With HSE06+D3, we obtain for C6H6S6 (space group P2_1/c, #14) a calculated Eg^dir of 3.539 eV.